Calculated properties

r2SCAN on HSE06 geometries gives the Ga–F complex (Ga_Al–F_O) in α-Al2O3 [R-3c] (charge 0, spin 1/2, about C1 symmetry, nucleus: Al with 6 O at 1.82 to 1.99 Å, 3.62 Å from the atom with the most spin) (remark: this charge is never the stable one; the isotropic part lacks core polarization) an isotropic component of the aluminum-27 hyperfine interaction of 12.3 MHz and an axial part b of the aluminum-27 hyperfine interaction (A∥ = A_iso + 2b) of 0.76 MHz.

PBEsol on HSE06 geometries gives the Mg–Ge complex (Mg_Al–Ge_Al) in wurtzite AlN [P63mc] (charge -1, spin 1/2, about C1 symmetry, nucleus: Al with 4 N at 1.83 to 1.91 Å, 3.21 Å from the atom with the most spin) (remark: this charge is never the stable one; rough, as it's sensitive to the k-mesh; the isotropic part lacks core polarization) an isotropic component of the aluminum-27 hyperfine interaction of 16.7 MHz and an axial part b of the aluminum-27 hyperfine interaction (A∥ = A_iso + 2b) of 1.20 MHz.